Calculated properties

With r2SCAN, we obtain for a neutral Au vacancy defect (10-fold site) in Au5AgSb (gold silver antimonide) (space group #123) (28-atom simulation cell, with respect to the elemental phases) a formation energy of 0.33 eV. With HSE06, we obtain for a neutral N vacancy defect (next to 3 Hf and 3 Sc) in Sc4HfN4 (scandium hafnium nitride) (space group #166) (36-atom simulation cell, with respect to the elemental phases) (remark: doubtful: it includes the strain energy of another functional's geometry) a formation energy of 4.08 eV. Calculations on a neutral Au antisite on the As site in SrAu4As2 (strontium gold arsenide) (space group #136) (28-atom simulation cell, with respect to the elemental phases) with HSE06 (remark: doubtful: it includes the strain energy of another functional's geometry) yield a formation energy of 0.19 eV. With HSE06, we obtain for the (100) surface plane of SrTeF6 (space group #12) (film thickness 13.4 Å) a calculated smallest direct gap of 5.726 eV. With PET-OMat-S (machine-learned potential), we obtain for a neutral Na vacancy defect in Cs2NaTlF6 (cesium sodium thallium fluoride) (space group #225) (40-atom simulation cell, with respect to the elemental phases) a formation energy of 5.73 eV. With N12, we obtain for La substituting for Ta in β-TaNO (space group P21/c) (1 in 8) a calculated widest gap near the Fermi level of 1.851 eV and a calculated gap between filled and empty levels of 1.851 eV. Measurements on undoped TaNO (P21/c) find a band gap of 2.5 eV (approximate value). With r2SCAN, we obtain for the (111) surface plane of UGe3 (uranium germanide) (space group #221) (film thickness 4.8 Å) a surface energy of 1.31 J/m². With r2SCAN, we obtain for a neutral Al vacancy defect in intermetallic YAgAl2 (space group #12) (36-atom host supercell) a mean outward shift of the defect site's first shell of neighbours of -0.029 Å and a largest shift of a host atom of 0.096 Å. Calculations on a neutral Sn-on-Ge antisite in GeSi3C3Sn (space group Pm) (32-atom cell, from the pure elements) with LDA (remark: doubtful: it includes the strain energy of another functional's geometry) yield a formation energy of 1.49 eV. With PBEsol, we obtain for a neutral Ni vacancy defect (next to 6 Cu and 6 Ni) in intermetallic Ni7Cu2 (space group #162) (27-atom host supercell) a density of states within about 0.4 eV of the Fermi level of 1.441 states/eV per atom, a spin polarisation near the Fermi level of -52.70 %, a net spin moment of the cell of 10.34 μB and a largest spin moment on one atom of 0.600 μB. Calculations on the (10-10) surface plane of intermetallic TiNbMo4Ru2 (space group #166) (film thickness 3.8 Å) with PET-OMAD-S (machine-learned potential) yield a surface energy of 2.68 J/m². Calculations on Be incorporated on the Co sublattice in Heusler MnCo2Si (space group #225) (site fraction 1/16) with HSE06 (remark: doubtful: it includes the strain energy of another functional's geometry) yield a substitution energy of 0.47 eV. Calculations on the (10-10) surface plane of CdHgS2 (cadmium mercury sulfide) (space group #166) (film thickness 7.1 Å) with SG4 yield an electron affinity of 4.53 eV. With PBEsol, we obtain for a neutral In vacancy defect in intermetallic MgSc2In (space group #47) (32-atom host supercell) a density of states within about 0.4 eV of the Fermi level of 1.013 states/eV per atom. With r2SCAN, we obtain for Cu substituting for Si in SiN2 (space group Pa-3) (1 in 8) a net spin moment of the cell of 1 μB and a largest spin moment on one atom of 0.448 μB. With r²SCAN+SOC, we obtain for As incorporated on the Ge sublattice in Y5Ge3 (yttrium germanide) (space group #193) (site fraction 1/12) a density of states within about 0.4 eV of the Fermi level of 0.548 states/eV per atom. Calculations on the (11-20) surface plane of Mg2Cd3Te5 (magnesium cadmium telluride) (space group #160) (film thickness 9.2 Å) with HSE06 yield an ionization potential of 6.03 eV. With r²SCAN+D3(BJ), we obtain for I incorporated on the Te sublattice (site 2 of 2) in In4Te2SeS (space group #160) (site fraction 1/8) (remark: doubtful) a substitution energy of 0.61 eV. With r2SCAN, we obtain for K incorporated on the Sr sublattice (13-fold site) in intermetallic BaSr3Zn2 (space group #99) (site fraction 1/12) a density of states within about 0.4 eV of the Fermi level of 0.893 states/eV per atom. Calculations on the (100) surface of Ir2Si (space group Pnma) (5.3 Å film) with HSE06 (remark: doubtful: it includes the strain energy of another functional's geometry) yield a surface energy of 2.63 J/m². Calculations on Ga4PAs2Sb (space group #82) with PET-OMat-S (machine-learned potential) yield a formation energy of -0.28 eV per atom. Calculations on Sb incorporated on the Ge sublattice in A15 Mo3Ge (site fraction 1/8) with rev-vdW-DF2 (remark: doubtful: it includes the strain energy of another functional's geometry) yield a substitution energy of 1.17 eV. Calculations on a neutral native Ga interstitial in InGa5Sb6 (indium gallium antimonide) (space group #146) (24-atom simulation cell, with respect to the elemental phases) with r2SCAN (remark: doubtful) yield a formation energy of 1.78 eV. With PBEsol, we obtain for a neutral Pd vacancy defect (site 3 of 5) in intermetallic Sc3Pd12Sn (space group #123) (32-atom host supercell) a density of states within about 0.4 eV of the Fermi level of 0.601 states/eV per atom.